Q: What does PET-OMAD-S (machine-learned potential) give for CsRbAgBiBr₆ (#99) (remark: doubtful: the cell and its end members may not have kept one structure)?
A: The ΔE_mix vs. P4/mmm Cs₂AgBiBr₆ and P4/mmm Rb₂AgBiBr₆ is -2.452 meV per atom.